DFT results

FrK3Cl4 in Cmmm; r2SCAN+SOC; formation energy -2.19 eV/atom
Co2AlGe in P4/mmm; HSE06 hybrid DFT; formation energy -0.29 eV/atom
KBrCl2 in R-3m; DFT (PBEsol); formation energy -1.14 eV/atom
CsRbCdZn2O4 in Cm; DFT (PBEsol); formation energy -1.30 eV/atom